Simulation summary

When Se substituting for I (site 3 of 3) in LuSbI6 in C2 (1 in 24) is calculated with MACE-MPA-0 (machine-learned potential) (remark: doubtful: it includes the strain energy of another functional's geometry), the ΔE_sub is 0.8 eV.
When O on the N site (ON) (site 2 of 2) in orthorhombic CCr4N3Nb4 in Amm2 (1 of 6 replaced) is calculated with DFT-HSE06, the ΔE_sub is -1.5 eV.
We ran DFT (LDA) on Pd on the Mg site (PdMg) (site 1 of 2) in trigonal magnesium orthosilicate in P-3m1 (1 of 8 replaced) (remark: doubtful: it includes the strain energy of another functional's geometry) and found that its ΔE_sub is 6.7 eV.
When Mg on the In site (MgIn) (site 2 of 2) in orthorhombic BiIn3Te4 in Pmmn (1 of 12 replaced) is calculated with PET-OMAD-S (machine-learned potential), the ΔE_sub is -1.0 eV.
We ran OFR2 on Cd on the Al site (CdAl) in hexagonal Al2LaPd4Y in P-6m2 (1 of 8 replaced) (remark: doubtful: it includes the strain energy of another functional's geometry) and found that its ΔE_sub is 0.9 eV.
We ran r2SCAN+rVV10 on Mn on the Mo site (MnMo) (8-fold site) in tetragonal Mo4Ta in I4/mmm (1 of 20 replaced) and found that its ΔE_sub is 0.7 eV.
When S on the O site (SO) (site 2 of 5) in monoclinic lutetium oxide (1 of 18 replaced) is calculated with r2SCAN+D3(BJ) (remark: doubtful: it includes the strain energy of another functional's geometry), the ΔE_sub is 4.1 eV.
We ran DFT-PBEsol on W on the Nb site (WNb) (site 1 of 3) in tetragonal Nb7Ti in I4/mmm (1 of 28 replaced) and found that its ΔE_sub is -0.1 eV.
When I substituting for Se (site 1 of 4) in TaMoS2Se2 in P3m1 (1 in 12) is calculated with r2SCAN+D3(BJ), the ΔE_sub is 1.3 eV.
When Mg substituting for Mo in A15 Mo3Sn in Pm-3n (1 in 24) is calculated with DFT-r2SCAN, the ΔE_sub is 0.8 eV.
When Sn substituting for Se (site 2 of 2) in 4Hb-TaSe2 in P63/mmc (1 in 24) is calculated with MS-PBEl (remark: doubtful: it includes the strain energy of another functional's geometry), the ΔE_sub is 2.3 eV.
We ran SevenNet-0 (machine-learned potential) on Zr substituting for Sr in SrCr2P2 in I4/mmm (1 in 5) and found that its ΔE_sub is 1.2 eV.
When Cl substituting for O in K2SO3 in P-3m1 (1 in 18) is calculated with DFT-PBEsol, the ΔE_sub is 2.0 eV.
When Sb on the Al site (SbAl) (site 1 of 2) in D022 niobium trialuminide (1 of 27 replaced) is calculated with DFT-r2SCAN, the ΔE_sub is 2.3 eV.
We ran MACE-MPA-0+D3(BJ) (machine-learned potential) on Se on the S site (SeS) (6-fold site) in orthorhombic barium hafnium sulfide in Cmmm (1 of 18 replaced) and found that its ΔE_sub is 0.4 eV.
We ran r2SCAN+D3(BJ) on S on the Te site (STe) (next to 1 Ti and 2 Zr) in monoclinic ordered Zr0.5Ti0.5Te2 in P2/m (1 of 16 replaced) and found that its ΔE_sub is -1.1 eV.
When Ag on the Pb site (AgPb) (site 2 of 3) in monoclinic CdPb3SnTe5 in Cm (1 of 9 replaced) is calculated with DFT-HSE06 (remark: doubtful: it includes the strain energy of another functional's geometry), the ΔE_sub is 1.2 eV.
When Ag on the Zn site (AgZn) in trigonal Ga2Pt2Zn in P-3m1 (1 of 6 replaced) is calculated with DFT-r2SCAN, the ΔE_sub is 1.2 eV.
When Sr on the Rb site (SrRb) in triclinic CN5O2Rb in P1 (1 of 4 replaced) is calculated with DFT-r2SCAN, the ΔE_sub is -2.0 eV.
When Ir substituting for Co in Ca3ScCoO6 in R-3c (1 in 4) is calculated with BLYP (remark: doubtful: it includes the strain energy of another functional's geometry), the ΔE_sub is 1.4 eV.
We ran vdW-DF2 on a substitutional K impurity at the Rb site in α-RbN3 (substituted fraction x = 1/8) and found that its ΔE_sub is 0.0 eV.
When Sb on the Pd site (SbPd) in tetragonal GeNiPd in P4/nmm (1 of 8 replaced) is calculated with DFT-PBEsol, the ΔE_sub is 3.1 eV.
We ran DFT-HSE06 on P on the C site (PC) (site 1 of 3) in orthorhombic C5Y4 in Pbam (1 of 20 replaced) (remark: doubtful: it includes the strain energy of another functional's geometry) and found that its ΔE_sub is -2.0 eV.
We ran rMS-RPBEl on a substitutional I impurity (ITe) in cubic tellurium in Pm-3m (1 of 64 replaced) (remark: doubtful: it includes the strain energy of another functional's geometry) and found that its ΔE_sub is 0.5 eV.
When Mg on the Si site (MgSi) in beta-strontium orthosilicate in P21/c (1 of 4 replaced) is calculated with r2SCAN+D3(BJ)-ATM, the ΔE_sub is 7.5 eV.
When Cd on the Hg site (CdHg) in orthorhombic Ag2HgSe4Sn in Pmn21 (1 of 4 replaced) is calculated with DFT-PBEsol, the ΔE_sub is -0.7 eV.
We ran DFT-HSE06 on Zn on the Li site (ZnLi) in orthorhombic K2LiSb in Cmcm (1 of 8 replaced) (remark: doubtful) and found that its ΔE_sub is 1.2 eV.
When Ca on the Mg site (CaMg) in ilmenite magnesium titanate (1 of 14 replaced) is calculated with mBEEF (remark: doubtful: it includes the strain energy of another functional's geometry), the ΔE_sub is -0.1 eV.
When Au on the Pd site (AuPd) in tetragonal As4Ca2Ni3Pd in P-4m2 (1 of 4 replaced) is calculated with PET-OMat-S (machine-learned potential), the ΔE_sub is 0.8 eV.
We ran PET-OMAD-S (machine-learned potential) on S on the Se site (SSe) (site 4 of 6) in trigonal ordered PtSe1.2Te0.8 in P3m1 (1 of 18 replaced) (remark: doubtful: it includes the strain energy of another functional's geometry) and found that its ΔE_sub is 0.1 eV.
When Mn on the Cr site (MnCr) in trigonal CrHf2N3 in P-3m1 (1 of 8 replaced) is calculated with r2SCAN+rVV10 (remark: doubtful: it includes the strain energy of another functional's geometry), the ΔE_sub is 0.1 eV.
We ran DFT-PBEsol on Cd on the Nb site (CdNb) in layered lithium niobite (1 of 8 replaced) and found that its ΔE_sub is 6.0 eV.